Simulation summary

| formula | space group | case | functional | remark | result |
|---|---|---|---|---|---|
| gallium(III) nitride (GaN) | - | Fᵢ–Sc_Ga center, charge -1, atom: Sc with 1 F at 1.97 Å and 4 N at 2.09 to 2.15 Å, part of the defect | r2SCAN | - | ground-state Bader charge of Sc 1.93 e |
| hafnium mononitride (HfN) | Fm3̄m | Br bound to the Hf vacancy, 6 N and 4 Hf around the bromine atom | r2SCAN | - | shortest bromine-nitrogen distance 2.38 Å; shortest bromine-hafnium distance 2.76 Å; off-center displacement of Br from the vacancy at the nearest ideal Hf site 0.41 Å |
| subsurface N (interstitial) at stepped Mo(321) | - | adsorbate density 10.8 N nm⁻² (6/cell), lowest-energy position of the weakest-bound atom for depths from 2.15 to 4.3 Å, remaining adsorbates on the surface | rev-vdW-DF2 | a whole plane shifted sideways, so it may depend on the slab's size | maximum host-atom displacement induced by all N atoms in the cell 0.94 Å; substrate deformation energy per supercell caused by all its N atoms 4.72 eV |
| Zr diffusion in Ir (bulk) | - | - | r2SCAN | this method missed its lab check | substitutional Zr energy relative to the most stable Zr site there 0.00 eV; E(Zr_Ir + V_Ir pair) − E(most stable Zr state there) 1.48 eV |
| the reaction SiCl3CH3* → SiCl2CH3* + Cl* on Si/Ti-terminated C54-TiSi2(131) (axes a < b < c) | - | - | rev-vdW-DF2 | not checked against measurements | energy change of the surface reaction, each species adsorbed on its own -2.16 eV |
| interstitial hydrogen near the Si₂N₂O/Si(001) heterointerface | - | position 0.8 Å into a-Si₂N₂O from interface 1, 1 Si nearest neighbours at charge +1, 1 Si nearest neighbours at charge -1, EF at the top of the Si valence band, chemical potential set by H₂ molecules | HISS | one site in one model; not checked against measurements | defect formation energy in charge state -1 1.48 eV |
| otherwise H-covered Si(001)-2×1 with rebonded SB steps | - | reaction Ge2H6(g) → Ge2H5* + H* (dissociative adsorption) at the two atoms of the upper terrace's last dimer (bare Si and bare Si), 4.73 nm² cell | HSE06-D3(BJ)//r2SCAN+rVV10 | not checked against measurements | adsorption energy before reaction (negative if bound) -0.54 eV; reaction energy ΔE, separated reactants → product -2.72 eV |
| monoclinic zirconium oxide | - | V_O–Ti_Zr center, charge +1, spin 1/2, on the O site with 3 Zr at a mean 2.09 Å, about C1 symmetry, nucleus: Zr with 6 O at 2.00 to 2.25 Å, 3.59 Å from the atom with the most spin | HSE06 | hardly checked against measurements for such a metal; the isotropic part is numerically unsure by about 3 MHz; the isotropic part lacks core polarization | ⁹¹Zr Fermi contact term A_iso 5.25 MHz |
| adsorbate-free β-Ga₂O₃(010) | - | Si atom (in H8NSi3; bonded to 2 H and N, and to O of the surface) of reacted trisilylamine (split into H8NSi3 (on Ga and O) and H (on Ga)), adsorbed at an areal density of 0.73/nm² | r2SCAN ΔSCF on r2SCAN+rVV10 geometries | not checked against measurements; the surface is metastable, as it has a lower form; other products may be lower | Si 2p3/2 photoelectron binding-energy shift ΔEb, taking Si bonded to 3 H and N in gaseous SiH₃(NSi₂H₆) as zero 0.78 eV; initial-state part of the Si 2p3/2 binding-energy shift relative to Si bonded to 3 H and N in gas-phase SiH₃(NSi₂H₆) 1.96 eV; final-state relaxation contribution to the Si 2p3/2 BE shift with respect to the Si atom bonded to 3 H and N in the gas-phase SiH₃(NSi₂H₆) molecule -1.18 eV |
| hydroxylated (1̄11) surface of monoclinic HfO₂ with 2.3 terminal and 2.3 bridging OH groups per nm² | - | O atom (in C8H18HfO2; bonded to C and Hf, and to Hf of the surface) of the adsorbed product of the step O-H* + O-Hf(OtBu)3* → (O)2Hf(OtBu)2* + tBuOH (earlier: Hf(OtBu)4 binds at O-H and loses OtBu as tBuOH), adsorbed at an areal density of 0.76/nm² | HSE06 ΔSCF on r2SCAN+rVV10 geometries | its lab check passed, but had no case like this; the product may have lower forms | O 1s binding energy (referenced to the vacuum level of the adsorbate-free surface, calibrated to one measured line) 535.97 eV; O 1s chemical shift referenced to the substrate's own O 1s line 0.77 eV |
| amorphous Hf2Si2O5N2 | - | reaction Hf-N + H2 → Hf-H + H-N of one molecule with one Hf-N bond, at one 2.05 Å bond picked for a low transition state, with the attacked Hf bonded to 4 O and 1 N, and the leaving N to 1 Si and 2 Hf at angles of 99° and 122° to the bond | transition-state theory on r2SCAN+rVV10 | not checked against measurements; a learned potential made the glass; may be several orders of magnitude too high; the search is unsure in glasses with a metal; the attacked bond doesn't fully break; no tunnelling or back reaction | base-10 logarithm of the unimolecular rate constant in s⁻¹ for reaction of the pre-reactive complex at 25 °C 9.9; log10 of the rate in s⁻¹, normalized per bond, at the equilibrium gas loading for 1 bar and 25 °C -6.3 |
| AlH(CH₃)₂* on Br-precovered Al-terminated γ-TiAl(110) (7.3 Br per nm²) | - | supercell area of 1.37 nm² | RPBE//rev-vdW-DF2 | the layer has a lower arrangement that the search missed; may include a further rebuilding of the surface; a rough estimate, and no saddle | energy barrier for the molecule to penetrate the adlayer, relative to the gas phase 0.56 eV |
| Fe ad-cluster of 6 atoms on a freestanding MoS₂ sheet one layer thick, lacking one in 16 of its top S atoms | - | lowest-energy structure found, unreacted with the surface | rev-vdW-DF2 | the same calculation in r2SCAN+rVV10 missed its lab check; each separated part has a vacancy of its own | per-atom dissociation energy of the supported cluster into isolated adatoms -0.17 eV; energy to remove one atom from the cluster as an isolated adatom -0.25 eV |
| amorphous SiO2 on amorphous InGaZnO4 (model 2) | - | In atom (bonded to 4 O at 2.03 to 2.22 Å; 2.9 Å from the defect's centre; 5.7 Å into the amorphous InGaZnO4 from the other interface) at an O vacancy with added Cl (charge +1; 6.4 Å into the amorphous InGaZnO4 from the interface) in a stack | HSE06 ΔSCF | atoms' shifts narrowly missed their lab check; one small model of the interface; includes a wider rearrangement of the stack | In 3d core-electron binding energy shift (ΔCEBE), zeroed at the interior average of the amorphous InGaZnO₄ film without the defect 0.28 eV |
| Ga-vacancy defect near the interface of a pseudomorphically strained Al₀.₅Ga₀.₅N epilayer on GaN(0001) | - | 3.5 Å into Al₀.₅Ga₀.₅N from interface 2, the N-polarity (0001̄) surface of GaN adjoining Al₀.₅Ga₀.₅N, 4 N first neighbours | HSE06 | one site in one model; a metastable level; the defect moves or rebonds away from this site; this method missed its lab check | E(+3/+2) − EV, with EV of GaN 0.86 eV; distance below the GaN CBM of the Fermi level at which charge states +3 and +2 have equal formation energy 2.35 eV; E(+3/+2) − EV, with EV of Al₀.₅Ga₀.₅N 1.27 eV; distance below the Al₀.₅Ga₀.₅N CBM of the Fermi level at which charge states +3 and +2 have equal formation energy 2.88 eV |
| rhombohedral lanthanum aluminum oxide | R3̄c | N_O–Ca_La center, most stable geometry for each charge state | r2SCAN | rough, as the host's stress is far from linear; depends on the cell's size; its two charges lie on unlike sites or axes; one charge would lose its carrier to a band; not checked against measurements | pressure coefficient of ε(+4/+3) − EV -22 meV/GPa; pressure coefficient of the depth of the (+4/+3) charge transition level below the conduction band edge 16 meV/GPa |
| first transition state in the aqueous cleavage of the Si-O bond of Si(CH3)(OH)2-OSi(OH)3 (a cluster model of a low-k organosilicate) by water (helped by NH3) | - | 3 further explicit waters, etchant at 1 mol/L, associative path; at this point: Si-O forms | ωB97M-V/SMD//B3LYP-D4 | - | Wiberg bond index of the Si–O bond to the leaving group 0.69; IAO charge on the central Si atom 1.80 e; charge of the departing O atom in the intrinsic atomic orbital basis -1.02 e; Si-O Wiberg bond order (forming bond) 0.23 |
| interstitial Mn in amorphous Al₂O₃ | - | charge state q = 0, lowest-energy site per supercell, averaged over supercells | r2SCAN | this method missed its lab check; a learned potential made the glass; an electronic state is unsure | d_min(Mn–X), X = any neighbouring atom 2.01 Å |
| the gas-phase ligand exchange SiH3OCH3 + AlH3 → SiH4 + AlH2(CH3O) | - | - | ωB97X-D3(BJ) | - | molar activation entropy from infinitely separated reactants along the singlet reaction path at 1 bar and 298 K -152.2 J/(mol K); ΔZPE‡ (singlet, relative to separated reactants) 12.7 kJ mol⁻¹ |
| tetragonal SrTiO3 | I4/mcm | Cr on Ti's site, net spin 2 μB at charge 0 and 3 μB at charge -1 | HISS | depends on the cell's size; may include a distortion of the host itself; such values missed their lab check | 0 K emission peak width (FWHM) for capture of a CBM electron by the 0 charge state 0.63 eV |
| a-In-Zn-O (cation ratio In:Zn = 1:2) | - | O atom (bonded to 4 Zn; 3.28 Å from the defect) at an O vacancy holding one H (charge -1; as H on metal; the missing O was bonded to 5 Zn; nearest metals Zn at 1.8 Å, Zn at 1.9 Å, Zn at 2.1 Å, Zn at 2.2 Å and Zn at 2.3 Å) | r2SCAN | not checked against measurements; a learned potential made the glass; it may ionize in a larger cell; metals trap two of the electrons, and in HSE06 such forms are almost never as stable as charge +1; without the cell's charged background, about 0.2 eV higher per unit of positive charge; with the core hole its sign may differ | ΔEB(O 1s, initial state) with respect to the pristine-film O average -0.10 eV; O 1s binding energy shift without final-state effects, relative to the same atom in the absence of the defect 0.07 eV |
| unsupported ultrathin film of rutile-phase GeO₂ (P42/mnm) consisting of 6 cation planes parallel to (100) | - | 2×2 slab model with a 51 Å² cross section, 3 HF added to each of its two faces | r2SCAN+rVV10 | not checked against measurements | surface energy σ (mean of both faces, relative to the crystal and free HF at 0 K) 0.04 J/m^2; ΔE vs. bulk rutile (P42/mnm) + free HF at 0 K 9.9 meV per cation; ΔE per adsorbed HF with respect to the clean film (negative when adsorption is favored) -1.514 eV |
| amorphous In-Zn oxide (In:Zn = 1:3) | - | O atom (neighbours Zn at 1.91 Å (which has 4 O), Zn at 1.98 Å (4 O), Zn at 2.01 Å (4 O), Zn at 2.20 Å (4 O); 2.67 Å from the defect) at interstitial H (charge -1; as H on metal; nearest metals Zn at 1.6 Å, Zn at 2.4 Å, Zn at 2.4 Å, Zn at 2.7 Å and Zn at 3.2 Å) | LAK ΔSCF on r2SCAN geometries | not checked against measurements; a learned potential made the glass; usually not the lowest form at this charge; includes a lasting rearrangement of the glass; without the cell's charged background, about 0.2 eV higher per unit of positive charge | EB(O 1s) − ⟨EB(O 1s, defect-free film)⟩ -0.26 eV |
| β-Si3N4(0001) with 6.0 NH2 and 6.0 NH per nm² | - | N atom (in C8H20N3W; bonded to 2 H and W) of the adsorbed product of the step N-W(NtBu)2(NMe2)* + NH3 → N-W(NtBu)2(NH2)* + HNMe2 (earlier: W(NtBu)2(NMe2)2 binds at N-H and loses NMe2 as HNMe2), coverage 0.67 per nm² | HSE06 ΔSCF on r2SCAN+rVV10 geometries | its lab check passed, but had no case like this; the product may have lower forms | N 1s binding energy (referenced to the vacuum level of the adsorbate-free surface, calibrated to one measured line) 402.60 eV; N 1s chemical shift referenced to the substrate's own N 1s line 2.17 eV |
| (101)-oriented alpha-cristobalite SiO₂ with a silanol number of 4.9 OH/nm2 (all single silanols) | - | reaction O-H* + W(NtBu)2(NMe2)2 → O-W(NtBu)(NHtBu)(NMe2)2* (addition across a double bond), cell area 1.63 nm² | HSE06-D3(BJ)//r2SCAN+rVV10 | not checked against measurements | reactant adsorption energy (negative if bound) -1.20 eV; product energy relative to the isolated reactants -1.49 eV; reaction energy referenced to the separated reactants, for the most favourable site found -1.66 eV |
| bare (0001) surface of θ-TaN ending in an Ta layer | - | ordered monolayer of the amine C4H11N (R-NH2 → RNH2*, R = butyl), molecular coverage 3.84 nm⁻², 2 per periodic cell | r2SCAN+rVV10 on rev-vdW-DF2 geometries | not checked against measurements; the uncoated surface has a lower, rebuilt form | energy of reaction per attached molecule starting from the unfunctionalised substrate and the gas (negative if downhill) -1.48 eV |
| ordered Hf₀.₅Zr₀.₅O₂ | Pc | Y_Zr–C_O center, polar orthorhombic phase, Hf and Zr in alternate (001) planes, charge +2, spin 1/2, on the O site with 2 Hf and 2 Zr at a mean 2.19 Å, about C1 symmetry, nucleus: O with 1 Zr at 2.09 Å, 2 Hf at 2.11 to 2.29 Å and 1 Y at 2.35 Å, 2.77 Å from the atom with the most spin | HSE06 | - | oxygen-17 hyperfine interaction tensor eigenvalue closest to zero -8.71 MHz; principal component of A(¹⁷O) with the second-largest magnitude -8.96 MHz; ¹⁷O HFC principal value Aii (greatest in magnitude) -23.6 MHz; core correction A1c to the ¹⁷O Fermi-contact hyperfine coupling 3.62 MHz |
| [Ce(C₆H₅O₇)(H₂O)₅]⁺ in aqueous solution | - | dodecahedral, singlet, ligand bound by 1 alcohol O and 2 carboxyl O, protonated at carboxyl O; ligand, in any protonation state: citrate | ωB97M-V/SMD//B3LYP-D4 with no outer waters | - | IAO charge on Ce 1.42 e; IAO charge on the 2-hydroxypropane-1,2,3-tricarboxylate ligand -1.46 e; mean net charge per inner-sphere water molecule in the intrinsic atomic orbital basis 0.21 e; maximum hydrogen IAO charge 0.437 e |
| RhH(CO)₄ adsorbed on Rh(111) with an O precoverage of 7.9 nm⁻² | - | supercell area of 1.01 nm² | optB88-vdW//rev-vdW-DF2 | the same calculation in rev-vdW-DF2 missed its lab check on clean surfaces; a ligand is bound by another atom than usual; the layer rearranges into a higher form than its reference, and a lower one may exist; an adsorbed state may be short-lived; it may split as it lands; a bond is so stretched that an adsorbate may be little more than its pieces; the search may have missed a lower arrangement of the layer; it binds differently on the clean surface | adsorption energy relative to that on the clean surface (positive = destabilized) 2.05 eV |
| reaction Co(iPr-amd)2* → Co(iPr-amd)* + iPr-amd* on Co/Si-terminated CoSi(100) precovered with 10.2 H per nm² | - | 1.56 nm² cell, iPr-amd: N,N'-diisopropylacetamidinate | rev-vdW-DF2 | this method missed its lab check on clean surfaces' barriers; the clean surface was searched harder than the layer; only an estimate, as no saddle converged; the clean surface's value is doubtful; it binds differently on the clean surface | change in transition-state energy from the clean surface, with both energies relative to the gas 2.14 eV |
| the aqueous conversion of [Cd(CH2N5)(OH)(H2O)4] (octahedral, singlet, ligand bound by 1 ring N) to [Cd(CH2N5)(OH)(H2O)3] (trigonal bipyramidal, singlet, ligand bound by 1 ring N) | - | balanced by liquid water; ligand, in any protonation state: 5-aminotetrazolate | ωB97M-V/SMD//B3LYP-D4 with 12 explicit outer waters and a learned potential's vibrations | not checked against measurements; unsure by about 10 kJ/mol | Gibbs energy change under standard-state conditions at 25 °C 11.0 kJ mol⁻¹ |
| AlN(0001) with its top Al layer fully capped by OH and H₂O in a 3:1 ratio | - | reacted HBr (split into Br (with no bond to the surface) and H (on O)), adsorbed at an areal density of 1.00/nm² | r2SCAN on r2SCAN+rVV10 geometries | the slab has an unscreened polarization field; the surface is metastable, as it has a lower form; other products may be lower | adsorbate-induced vacuum level shift relative to the adsorbate-free surface 1.07 eV |